First-principles data

the reaction Ir(hfac)(CO)2* → Ir(CO)2* + hfac* on Ir(211) precovered with 2.2 B per nm², 1.82 nm² cell, hfac: hexafluoroacetylacetonate; rev-vdW-DF2 (remark: this method missed its lab check on clean surfaces' barriers; DFT didn't follow the whole path; it binds differently on the clean surface); transition-state energy relative to that on the clean surface, both referenced to the gas phase 1.40 eV
elementary step AlH(CH$_3$)$_2$* → Al(CH$_3$)$_2$* + H* on Al$_3$Sc(111) (Al/Sc termination, Br precoverage 8.6 nm⁻²), 1.16 nm² cell; RPBE//rev-vdW-DF2 (remark: the saddle has no imaginary mode on a rigid slab; it binds differently on the clean surface; the top lies below the separated reactants or products); transition-state energy relative to that on the clean surface, both referenced to the gas phase 1.16 eV
the reaction Ru(CH2CHCH2)2(cod)* → Ru(cyclo[CCH2CH2CHCHCH2CH2CH])(CH2CHCH2)2* + H* on Ru(0001) precovered with 7.5 CO per nm², 1.59 nm² cell, cod: 1,5-cyclooctadiene; optB88-vdW//rev-vdW-DF2 (remark: the same calculation in rev-vdW-DF2 missed its lab check on clean surfaces' barriers; the barrier may be too high, as the path starts above the reactants' lowest state; the clean surface's value is doubtful); transition-state energy relative to that on the clean surface, both referenced to the gas phase 0.73 eV
reaction PtF6* → PtF5* + F* on Si-terminated PtSi(011) (axes b < a < c) precovered with 5.1 F per nm², 1.58 nm² cell; r2SCAN+rVV10//rev-vdW-DF2 (remark: the same calculation in rev-vdW-DF2 missed its lab check on clean surfaces' barriers; the barrier may be too high, as the path starts above the reactants' lowest state; the surface itself rearranges; the layer rearranges into a higher form than its reference, and a lower one may exist; a lower path, on which other bonds change too, may exist; further bonds break past the saddle); transition-state energy relative to that on the clean surface, both referenced to the gas phase 3.04 eV
Rh(acac)3* → Rh(acac)2* + acac* on CO-modified Rh(111) (CO coverage 3.8 nm⁻²), 1.57 nm² cell, acac: acetylacetonate; RPBE//rev-vdW-DF2 (remark: DFT didn't follow the whole path; the clean surface's value is doubtful); transition-state energy relative to that on the clean surface, both referenced to the gas phase 0.48 eV
surface reaction MoO$_2$(a) → MoO(a) + O(a) on the Si termination of Mo$_3$Si(110) in the presence of 14.8 preadsorbed Si atoms per nm², 1.35 nm² cell; rev-vdW-DF2 (remark: this method missed its lab check on clean surfaces' barriers; the layer has a lower arrangement that the search missed; the saddle has no imaginary mode on a rigid slab; the surface itself rearranges; a lower path, on which other bonds change too, may exist; the barrier may be too low, as DFT didn't follow the whole path); transition-state energy relative to that on the clean surface, both referenced to the gas phase -0.17 eV
reaction CO* → C* + O* on Si-terminated NbSi2(10-12) precovered with 11.7 O per nm², 1.53 nm² cell; RPBE//rev-vdW-DF2 (remark: the layer has a lower arrangement that the search missed; the surface itself rearranges; may include a further rebuilding of the surface); transition-state energy relative to that on the clean surface, both referenced to the gas phase -0.59 eV
reaction chd* → cyclo[CH2CHCHCHCHCH]* + H* on Mo(110) precovered with 2.3 acac per nm², 1.75 nm² cell, acac: acetylacetonate, chd: 1,3-cyclohexadiene; RPBE//rev-vdW-DF2 (remark: the layer has a lower arrangement that the search missed; the clean surface's cell may differ in width); transition-state energy relative to that on the clean surface, both referenced to the gas phase 1.98 eV